Computed values

gaseous ZrS⁻, doublet, anion of: zirconium monosulfide by ωB97X-D3(BJ) => Zr–S distance 2.231 Å